First-principles data

Crystal, System, Theory, Remark, Result
free-standing (101) slab of tetragonal (P42/nmc) Hf0.5Zr0.5O2 with 6 cation layers, "indexed on a 3.6 × 3.6 × 5.2 Å cell, Hf and Zr in alternate planes, with 2 H2O taken up on each face, doped with 2 N for O and 1 O vacancy per 45 Å² cell, dopants in the outermost cation layer at the face with the higher vacuum level before doping", r2SCAN+rVV10, not checked against measurements, nitrogen doping energy ΔE for film + NH3 → doped film + H2O 1.286 eV per N
a free-standing (001) film of 6 cation layers cut from monoclinic (P21/c) ZrO2, "2×1 cell, bare, doped with 1 N for O and 1 F for O per 54 Å² cell, dopants in the outermost cation layer", LDA on r2SCAN+rVV10 geometries, not checked against measurements, "E_sol(N), HF and NH3 consumed, H2O released 0.936 eV per N; change in vacuum-level offset upon doping (face nearer the dopants minus far face) -0.26 eV"